When a Ga dangling bond (backed by three N) with added F near the interface of Si3N4 on the polar faces of GaN (0.6 Å into the GaN from interface 1, the Ga face, (0001), of GaN against Si3N4) is calculated with HSE06 (remark: one site in one model; the site was built around H, so may be tight; a lower structure may be missing; the passivant also bonds to other atoms; not checked against measurements), the binding energy (positive if bound) relative to interstitial F 4.9 Å into the GaN (Fermi level at mid-gap of GaN) is 4.81 eV.